r2SCAN meta-GGA run on t-zirconia, nickel in an interstitial position finished: shortest Ni–O bond length, q = +3 = 1.84 Å, shortest Ni–O bond length, q = +2 = 1.99 Å
DD-RSH-CAM run on anatase titanium dioxide in #141, nickel atom occupying a titanium lattice site (remark: this charge state isn't settled) finished: shortest Ni–O bond length, q = +4 = 1.81 Å, distance of the Ni atom from the lattice site, charge +4 = 0.51 Å, shortest Ni–O bond length, q = +3 = 1.90 Å, distance of the Ni atom from the lattice site, charge +3 = 0.25 Å, shortest Ni–O bond length, q = 0 = 2.05 Å, distance of the Ni atom from the lattice site, charge 0 = 0.01 Å
DD-RSH-CAM run on MgO in Fm-3m, Ni on Mg's site finished: shortest Ni–O bond length, q = +2 = 1.95 Å, distance of the Ni atom from the lattice site, charge +2 = 0.00 Å, shortest Ni–O bond length, q = +1 = 2.00 Å, distance of the Ni atom from the lattice site, charge +1 = 0.00 Å, shortest Ni–O bond length, q = 0 = 2.11 Å, distance of the Ni atom from the lattice site, charge 0 = 0.00 Å
HSE06 hybrid DFT run on LiNbO3-type lithium tantalate, nickel in an interstitial position finished: shortest Ni–O bond length, q = +4 = 1.83 Å, shortest Ni–O bond length, q = +3 = 1.85 Å, shortest Ni–O bond length, q = +2 = 2.04 Å, shortest Ni–O bond length, q = +1 = 2.06 Å, shortest Ni–O bond length, q = 0 = 1.80 Å
HSE06 hybrid DFT run on tausonite (strontium titanate), nickel atom occupying a strontium lattice site finished: shortest Ni–O bond length, q = +2 = 1.75 Å, distance of the Ni atom from the lattice site, charge +2 = 1.18 Å, shortest Ni–O bond length, q = +1 = 1.92 Å, distance of the Ni atom from the lattice site, charge +1 = 1.10 Å, shortest Ni–O bond length, q = 0 = 1.93 Å, distance of the Ni atom from the lattice site, charge 0 = 1.18 Å
HSE06 hybrid DFT run on α-tellurium dioxide in #92, nickel atom occupying a tellurium lattice site (remark: this charge state isn't settled) finished: shortest Ni–O bond length, q = -4 = 1.90 Å, distance of the Ni atom from the lattice site, charge -4 = 0.67 Å
r2SCAN meta-GGA run on HfO2 (hafnium oxide) in #137, nickel in an interstitial position finished: shortest Ni–O bond length, q = +3 = 1.83 Å, shortest Ni–O bond length, q = +2 = 1.99 Å, shortest Ni–O bond length, q = -2 = 2.00 Å
DD-RSH-CAM run on Pb2ZrTiO6 (PZT 50/50) in #160, nickel atom occupying a lead lattice site, Wyckoff 3a site, 9-fold coordinated by O, mean neighbour distance 2.77 Å (remark: this charge state isn't settled) finished: shortest Ni–O bond length, q = +1 = 1.85 Å, distance of the Ni atom from the lattice site, charge +1 = 1.57 Å, shortest Ni–O bond length, q = 0 = 1.98 Å, distance of the Ni atom from the lattice site, charge 0 = 1.41 Å, shortest Ni–O bond length, q = -2 = 2.06 Å, distance of the Ni atom from the lattice site, charge -2 = 1.47 Å
r2SCAN meta-GGA run on hexagonal La2O3 in P-3m1, Ni on La's site (remark: this charge state isn't settled) finished: shortest Ni–O bond length, q = +2 = 1.86 Å, distance of the Ni atom from the lattice site, charge +2 = 0.78 Å
r2SCAN meta-GGA run on cubic yttrium oxide in #206, nickel atom occupying an yttrium lattice site, Wyckoff 8a site, 6-fold coordinated by O, mean neighbour distance 2.28 Å (remark: this charge state isn't settled) finished: shortest Ni–O bond length, q = +3 = 1.87 Å, distance of the Ni atom from the lattice site, charge +3 = 0.29 Å, shortest Ni–O bond length, q = -1 = 2.20 Å, distance of the Ni atom from the lattice site, charge -1 = 0.03 Å, shortest Ni–O bond length, q = -2 = 1.87 Å, distance of the Ni atom from the lattice site, charge -2 = 1.08 Å
HSE06 hybrid DFT run on ferroelectric lithium niobate in #161, nickel atom occupying a lithium lattice site finished: shortest Ni–O bond length, q = 0 = 2.06 Å, distance of the Ni atom from the lattice site, charge 0 = 0.17 Å, shortest Ni–O bond length, q = -1 = 2.05 Å, distance of the Ni atom from the lattice site, charge -1 = 0.18 Å
DD-RSH-CAM run on bixbyite indium oxide in #206, nickel atom occupying an indium lattice site, Wyckoff 8a site, 6-fold coordinated by O, mean neighbour distance 2.18 Å finished: shortest Ni–O bond length, q = +1 = 2.04 Å, distance of the Ni atom from the lattice site, charge +1 = 0.00 Å, shortest Ni–O bond length, q = 0 = 2.03 Å, distance of the Ni atom from the lattice site, charge 0 = 0.00 Å, shortest Ni–O bond length, q = -1 = 2.17 Å, distance of the Ni atom from the lattice site, charge -1 = 0.00 Å
r2SCAN meta-GGA run on tetragonal lead titanate, nickel atom occupying a lead lattice site finished: shortest Ni–O bond length, q = +1 = 1.79 Å, distance of the Ni atom from the lattice site, charge +1 = 1.34 Å, shortest Ni–O bond length, q = 0 = 1.86 Å, distance of the Ni atom from the lattice site, charge 0 = 1.51 Å, shortest Ni–O bond length, q = -1 = 1.97 Å, distance of the Ni atom from the lattice site, charge -1 = 1.62 Å
HSE06 hybrid DFT run on cuprite cuprous oxide, nickel in an interstitial position finished: shortest Ni–O bond length, q = +1 = 1.88 Å, shortest Ni–O bond length, q = 0 = 1.83 Å
r2SCAN meta-GGA run on alpha-Ga2O3 in R-3c, Ni on Ga's site finished: shortest Ni–O bond length, q = +1 = 1.90 Å, distance of the Ni atom from the lattice site, charge +1 = 0.17 Å, shortest Ni–O bond length, q = 0 = 1.92 Å, distance of the Ni atom from the lattice site, charge 0 = 0.11 Å, shortest Ni–O bond length, q = -1 = 2.00 Å, distance of the Ni atom from the lattice site, charge -1 = 0.03 Å